LAK on r²SCAN geometries run on amorphous InGaZnO4 quenched at 270 K/ps, O atom (bonded to 2 In and 1 Ga at 1.78 to 2.11 Å), no defects, quench #7 (remark: such values missed their lab check; a learned potential made the glass) finished: NQCC C_Q for ¹⁷O = 4.65 MHz